Calculated properties

- bare Cu(111) surface, surface Cu atom (bonded to 9 Cu, and to B of the adsorbate; level with the adsorbate-free surface's top heavy atom; one of 3 alike) beside reacted BI3 (split into BI (on Cu) and 2 × I (on Cu)), coverage 1.14 per nm²: RPBE ΔSCF on r2SCAN+rVV10 geometries (remark: its lab check passed, but had no case like this; other products may be lower) Cu 2p3/2 core-level binding energy (CLBE, Fermi-level reference, aligned to one measured peak) 933.04 eV, ΔBE(Cu 2p3/2) vs. the substrate peak 0.23 eV